Calculated properties

Compound; Space group; Case; Theory; Remark; Result
nickel disilicide (NiSi₂); Fm3̄m; freestanding 1.24-nm-thick (111)-oriented thin film, 12 atomic layers, Si termination top and bottom, bulk-truncated d_12(Si–Ni) = 0.78 Å, ordered Cl adatoms (8 nm⁻²) on the top face only, 300 K, I ∥ [12̄1]; r2SCAN meta-GGA; not checked against measurements; "Sharvin conductance per unit width 7.12 G₀/nm; conductance per unit cross-section in the ballistic limit 0.444 ×10¹⁵ S/m²; conductance per unit cross section relative to bulk in the ballistic limit 0.776; σ/σ_bulk in the constant relaxation time approximation with τ = τ_bulk 0.768; ballistic conductance normalised by that of the bare film for the same transport direction 0.905"
IrAl; Pm3̄m; freestanding 0.64-nm-thick (110)-oriented thin film, 3 atomic planes, ordered array of 7.9 N adatoms per nm² on the upper surface, at 300 K, current flow in the [11̄0] direction; RPBE on rescaled r2SCAN geometries; not checked against measurements; "width-normalized ballistic conductance at ΔE_F = -0.2 eV 6.23 G₀/nm; width-normalized ballistic conductance at ΔE_F = -0.1 eV 5.99 G₀/nm; width-normalized ballistic conductance at ΔE_F = +0.1 eV 4.44 G₀/nm; width-normalized ballistic conductance at ΔE_F = +0.2 eV 3.74 G₀/nm"
elemental tantalum (Ta); Im3̄m; freestanding 1.15-nm-thick (111)-oriented thin film, 12 monolayers, 300 K, transport along [101̄]; r2SCAN meta-GGA; "not checked against measurements; magnetic here, unlike the bulk, perhaps spuriously; functionals differ widely on its moments"; "width-normalized ballistic conductance at ΔE_F = -0.2 eV 9.52 G₀/nm; width-normalized ballistic conductance at ΔE_F = -0.1 eV 7.74 G₀/nm; width-normalized ballistic conductance at ΔE_F = +0.1 eV 5.50 G₀/nm; width-normalized ballistic conductance at ΔE_F = +0.2 eV 6.35 G₀/nm"
RhAl; Pm-3m; free-standing 3.13 nm thick (100) film, 21 atomic layers, both faces Al-terminated, 300 K, current along [011]; PBEsol on rescaled r2SCAN geometries; not checked against measurements; "width-normalized ballistic conductance at ΔE_F = -0.2 eV 15.6 G₀/nm; width-normalized ballistic conductance at ΔE_F = -0.1 eV 18.0 G₀/nm; width-normalized ballistic conductance at ΔE_F = +0.1 eV 22.3 G₀/nm; width-normalized ballistic conductance at ΔE_F = +0.2 eV 25.7 G₀/nm"
tungsten silicide (WSi₂); I4/mmm; freestanding 0.59-nm-thick (101)-oriented thin film, atomic layers: 6, termination: Si on W (both faces), unrelaxed first interlayer spacing: 0.99 Å, temperature: 300 K, current direction: [010]; PBEsol + non-self-consistent spin-orbit coupling on rescaled r2SCAN geometries; not checked against measurements; "Sharvin conductance per unit width 6.40 G₀/nm; conductance per unit cross-section in the ballistic limit 0.835 ×10¹⁵ S/m²; conductance per unit cross section relative to bulk in the ballistic limit 6.36; σ/σ_bulk in the constant relaxation time approximation with τ = τ_bulk 3.23"
molybdenum monophosphide (MoP); P6̄m2; freestanding 1.75-nm-thick (0001)-oriented thin film, 11 atomic layers, Mo-terminated on both sides, ordered N adlayer of 5.5 atoms/nm² on the top surface, T = 300 K, transport along [112̄0]; PBEsol + non-self-consistent spin-orbit coupling on rescaled r2SCAN geometries; not checked against measurements; "width-normalized ballistic conductance at ΔE_F = -0.2 eV 10.4 G₀/nm; width-normalized ballistic conductance at ΔE_F = -0.1 eV 10.6 G₀/nm; width-normalized ballistic conductance at ΔE_F = +0.1 eV 9.99 G₀/nm; width-normalized ballistic conductance at ΔE_F = +0.2 eV 9.74 G₀/nm"
elemental ruthenium (Ru); P6₃/mmc; freestanding 0.43-nm-thick (0001)-oriented thin film, 2 monolayers, 300 K, transport along [112̄0]; PBEsol on rescaled r2SCAN geometries; not checked against measurements; "Sharvin conductance per unit width 8.81 G₀/nm; conductance per unit cross-section in the ballistic limit 1.61 ×10¹⁵ S/m²; conductance per unit cross section relative to bulk in the ballistic limit 1.09; σ/σ_bulk in the constant relaxation time approximation with τ = τ_bulk 0.805"
nickel monosilicide (NiSi); Pnma; freestanding 0.77-nm-thick (100)-oriented thin film, 12 atomic layers, Si termination top and bottom, bulk-truncated d_12(Si–Ni) = 0.87 Å, ordered Cl adatoms (5.4 nm⁻²) on the top face only, 300 K, I ∥ [010]; RPBE on rescaled r2SCAN geometries; not checked against measurements; "Sharvin conductance per unit width 5.59 G₀/nm; conductance per unit cross-section in the ballistic limit 0.556 ×10¹⁵ S/m²; conductance per unit cross section relative to bulk in the ballistic limit 0.987; σ/σ_bulk in the constant relaxation time approximation with τ = τ_bulk 0.593; ballistic conductance normalised by that of the bare film for the same transport direction 0.888"